Computed values

ZrPd6Ag (space group P4/mmm) by DFT-r2SCAN → optical dielectric constant (real part, 633 nm) 8.7, ε″(633 nm) 27
Ir3Ga (space group Imm2) by DFT-r2SCAN → optical dielectric constant (real part, 633 nm) 0.47, ε″(633 nm) 33
Ca3NiGa3Ge2 (space group P-62m) by DFT-r2SCAN → optical dielectric constant (real part, 633 nm) 5.1, ε″(633 nm) 29
monoclinic Pd₄Ge₃Si (space group Pm, monoclinic) by DFT-r2SCAN → optical dielectric constant (real part, 633 nm) 2.8, ε″(633 nm) 21
hexagonal ScAg₄Sn (space group P6/mmm, hexagonal) by DFT-r2SCAN → optical dielectric constant (real part, 633 nm) -7.1, ε″(633 nm) 15
cubic MnAlCr₄S₈ (space group F4̄3m, cubic) by DFT-r2SCAN → optical dielectric constant (real part, 633 nm) 9.0, ε″(633 nm) 2.5
tetragonal Ca₂IrIn₈ (space group P4/mmm, tetragonal) by DFT-r2SCAN → optical dielectric constant (real part, 633 nm) -17, ε″(633 nm) 25
tetragonal ZrTa₄Mo₅ (space group P4/mmm, tetragonal) by DFT-r2SCAN → optical dielectric constant (real part, 633 nm) -3.1, ε″(633 nm) 16
tetragonal MgRu₂As₂ (space group I4/mmm, tetragonal) by DFT-r2SCAN → optical dielectric constant (real part, 633 nm) 11, ε″(633 nm) 11
cubic Mg₂Rh₆C (space group Fm3̄m, cubic) by DFT-r2SCAN → optical dielectric constant (real part, 633 nm) -11, ε″(633 nm) 13
ScRh2Ge2 (space group I4/mmm) by DFT-r2SCAN → optical dielectric constant (real part, 633 nm) 2.0, ε″(633 nm) 18
orthorhombic Y₂AgGa (space group Amm2, orthorhombic) by DFT-r2SCAN → optical dielectric constant (real part, 633 nm) -5.8, ε″(633 nm) 15
tetragonal SrCuAgSn₂ (space group I4̄m2, tetragonal) by DFT-r2SCAN → optical dielectric constant (real part, 633 nm) 4.6, ε″(633 nm) 12
cubic Zr₂MoRh (space group Fm3̄m, cubic) by DFT-r2SCAN → optical dielectric constant (real part, 633 nm) -2.6, ε″(633 nm) 25
tetragonal SrNbIr (space group P4/nmm, tetragonal) by DFT-r2SCAN → optical dielectric constant (real part, 633 nm) 5.4, ε″(633 nm) 13
trigonal BaY₂Se₃ (space group P3̄m1, trigonal) by r2SCAN+rVV10 → optical dielectric constant (real part, 633 nm) -1.6, ε″(633 nm) 1.3